Formula & Case & Functional & Remark & Length of the new As-As bond in the product [Å] & Newly formed H–As bond distance in the final state [Å] \\
\hline
β phase of the c(4×4) reconstruction of clean AlAs(001) & reaction AsH3(g) → AsH2* + H* (dissociative adsorption) at the two atoms of one dimer (bare As and bare As), central dimer of the block, 1.28 nm² supercell & r2SCAN+rVV10 & other bonds change too & 2.54 & 1.51 \\